α-AlF3(01-12) with one extra AlF3 formula unit, reaction Al* + F* + NH3(g) → Al(NH2)* + HF(g) at the added Al atom (originally bonded to 5 F), 1.92 nm² cell by r2SCAN+rVV10 (remark: not checked against measurements) => ligand-uptake reaction energy 0.37 eV
rhombohedral LaAlO3, Si–Hf defect pair (Si_Al–Hf_Al), charge +2, C1 symmetry by RPBE at r2SCAN's lattice => interatomic distance d_Si–O from the defect Si, averaged over 6 adjacent O atoms 1.811 angstrom
GaN, P–B defect pair (P_N–B_Ga), charge 0, Cs symmetry by RPBE at r2SCAN's lattice => interatomic distance d_B–N from the defect B, averaged over 3 adjacent N atoms 1.629 angstrom
amorphous InGaZnO_x (In/Ga/Zn molar ratio 5/1/6), O atom (bonded to 2 In and 1 Zn at 1.90 to 2.14 Å), defect-free, quenched sample 5 by LAK on r2SCAN geometries (remark: such values missed their lab check; a learned potential made the glass) => C_Q(¹⁷O) 2.56 MHz